Calculated properties

| formula | symmetry | functional | structural energy difference relative to the Cm form [meV/atom] |
|---|---|---|---|
| hexagonal WN | P63/mmc, hexagonal | PET-OMat-S (machine-learned potential) | 153.9 |